Computed values

compound & symmetry & system & functional & remark & result & measured \\
\hline
BN & F-43m & (110) surface, 6.4 Å film & PBE0@PBE & - & theoretical band gap E_g 4.43 eV & bulk BN (cubic, F-43m): band gap 6.5 eV \\
(010) PtPd3Ni2Si3 surface & Amm2 & thickness t = 21.2 Å & PBEsol & - & E_vac − E_F 4.79 eV & - \\
In6Al & C2/m & (100) surface, 5.8 Å film & LDA & - & E_vac − E_F 4.21 eV & - \\
(100) ZrTa2Ga9 surface & C2/m & thickness t = 6.9 Å & LDA & - & E_vac − E_F 4.38 eV & - \\
Sn2GePb & P3m1 & - & PET-OMat-S (machine-learned potential) & - & cell volume per atom 35.0 Å^3/atom & - \\
Be4HfTi3Si4 & P2/m & Nb on the Ti site (site 3 of 3), 1 in every 6 substituted & PET-OMAD-S (machine-learned potential) & - & ΔE_sub 0.21 eV & - \\
CdZn5Te6 & P1 & neutral Te vacancy (site 5 of 6), 24-atom cell & r2SCAN & - & mean radial shift ⟨Δr⟩ of the defect's first neighbours (negative if inward) -0.124 Å; maximum host-atom displacement 1.115 Å & - \\
Zr4Se4TeS3 & - & isolated sheet & PBE & doubtful & valence band maximum below the vacuum level 5.61 eV & - \\